Computed values

| Compound | Space group | System | Method | Remark | Result |
|---|---|---|---|---|---|
| freestanding ZrO2 membrane with (010) faces and 6 cation layers, derived from the monoclinic P21/c polymorph | - | ε∥ = +3% (biaxial), no surface passivation | one-shot HSE06 on r2SCAN+rVV10 orbitals and geometries | not checked against measurements | surface energy (mean of both faces, relative to the equally strained crystal) 1.62 J m⁻²; energy relative to the unstrained bulk monoclinic (P21/c) phase 522.3 meV per cation; relative energy of the identically strained bulk counterpart (unstrained monoclinic P21/c bulk taken as zero) 44.1 meV per cation |
| single gas-phase pair of neutral Ca and V atoms | - | lowest electronic state found, classical scattering, repulsive part of the potential, V projectile on a stationary Ca target, lab-frame energy | scalar-relativistic r2SCAN | not checked against measurements | nuclear stopping cross-section εn at an incident energy of 227 eV 363 eV Å²; nuclear stopping cross-section εn at an incident energy of 681 eV 632 eV Å²; nuclear stopping cross-section εn at an incident energy of 2271 eV 1080 eV Å²; nuclear stopping cross-section εn at an incident energy of 6813 eV 1510 eV Å² |
| aluminum arsenide AlAs | - | Au_Al | DFT-r2SCAN | this charge state isn't settled | QTAIM charge of the Au atom with the defect in the 0 charge state -0.22 e |
| single gas-phase pair of neutral Ti and Se atoms | - | lowest-energy electronic solution found, head-on encounter, energy as ECM | scalar-relativistic Hartree-Fock | not checked against measurements | distance of closest approach at 1 eV 1.868 Å; distance of closest approach at 3 eV 1.776 Å; distance of closest approach at 10 eV 1.583 Å; distance of closest approach at 30 eV 1.335 Å; distance of closest approach at 100 eV 1.041 Å; distance of closest approach at 300 eV 0.788 Å |
| rhombohedral BaTiO3 | R3m | As on Ti's site | DD-RSH-CAM | this method missed its lab check | transition level (+/-) above Ev 3.38 eV; transition level (+/-) below Ec 1.92 eV |
| reaction Mo((CH3)3CN)2(N(CH3)2)2* → Mo(CH3C(CH2)(CH3)N)((CH3)3CN)(N(CH3)2)2* + H* on Mo(110) precovered with 3.4 N(CH3)2 per nm² | - | in-plane cell area 1.75 nm² | rev-vdW-DF2 | this method missed its lab check on clean surfaces' barriers; the layer rearranges into a higher form than its reference, and a lower one may exist; it binds differently on the clean surface | ΔΔE_TS (covered − clean, each vs. gas phase) 4.24 eV |
| gaseous tricarbonyl(nitrosyl)cobalt (Co(CO)3(NO)) | - | C atom (bonded to O and Co; one of 3 alike), isolated molecular species | r2SCAN ΔSCF on r2SCAN+rVV10 geometries | - | vacuum-referenced C 1s core-level binding energy calibrated against one experimental peak 293.87 eV; shift in C 1s core ionisation energy relative to carbon attached to 4 H in CH4 gas 3.03 eV; C 1s initial-state shift vs. C bound to 4 H in CH4(g) 4.18 eV; screening term in ΔEB(C 1s) relative to C bound to 4 H in CH4(g) -1.15 eV |
| zinc oxide ZnO | - | (Mg_Zn + V_Zn) complex, charge -1, spin 1/2, about Cs symmetry, nucleus: Zn with 4 O at 1.96 to 1.98 Å, 3.55 Å from the atom with the most spin | DFT-HSE06 | the isotropic part lacks core polarization | ⁶⁷Zn principal hyperfine coupling constant (smallest in magnitude) -1.55 MHz; ⁶⁷Zn HFC tensor eigenvalue of intermediate magnitude -1.75 MHz; principal component of A(⁶⁷Zn) with the largest absolute value -1.95 MHz |
| amorphous In-Ga-Zn oxide (In:Ga:Zn = 3:2:1) | - | O atom (neighbours Ga at 1.92 Å (which has 4 O), In at 2.16 Å (5 O), In at 2.17 Å (6 O), In at 2.31 Å (5 O); 1.73 Å from the defect) at an O vacancy holding one H (charge -1; as H on metal; the missing O was bonded to 2 In and 2 Ga; nearest metals In at 2.0 Å, In at 2.3 Å, Ga at 2.3 Å, Ga at 2.3 Å and In at 2.9 Å) | DFT-r2SCAN | such values missed their lab check; a learned potential made the glass; it may ionize in a larger cell; metals trap two of the electrons, and in HSE06 such forms are almost never as stable as charge +1 | C_Q(¹⁷O) 2.46 MHz; asymmetry parameter η of the electric field gradient tensor 0.54 |
| an extra In atom in borosilicate glass with four B to 15 Si | - | mean over cells' lowest sites | DD-PBE0 on r2SCAN geometries | not checked against measurements; the glass is a bond-switching model | transition level (3+/+) above Ev 2.48 eV; donor level (+/0) above Ev 7.58 eV |
| tantalum nickel telluride TaNi2Te2 | Pnma | relaxed using the r2SCAN functional, b the shortest axis and c the longest | PBEsol + Boltzmann transport with a constant mean free path | not checked against measurements; without dispersion, so weakly bound layers or chains may lie too far apart | orbital magnetoresistance with the field perpendicular to the current (three-axis average, field × mean free path = 100 T nm) 1.5 %; orbital magnetoresistance with the field perpendicular to the current (three-axis average, field × mean free path = 1000 T nm) 50 %; longitudinal orbital magnetoresistance Δρ/ρ at Bℓ = 100 T nm, averaged over three axes 0.84 %; longitudinal orbital magnetoresistance Δρ/ρ at Bℓ = 1000 T nm, averaged over three axes 13 % |
| cyclo[C(CH2CH3)(SiI)CHCHCHCH]/CoSi2(111) adsorption system (Si-terminated surface) | - | - | rev-vdW-DF2 | - | shortest Si–Co bond length between adsorbate and surface 2.23 Å; nearest-neighbour distance from adsorbate Si to surface Si 2.38 Å; shortest C–Si bond length between adsorbate and surface 1.99 Å; r_max(C–C), adsorbate-internal bonds 1.59 Å; C–Si bond length in the adsorbate 1.95 Å; Si–I bond length in the adsorbate 2.52 Å |